Computed values

KGaSnS4 in I-4, tetragonal (+0.75% biaxial strain in the (001) plane) was studied in PET-MAD-S 1.6 (machine-learned potential), where its strain-induced change in total energy equals 0.427 meV/atom and its average in-plane normal stress (+ tensile, − compressive) equals 0.321 GPa.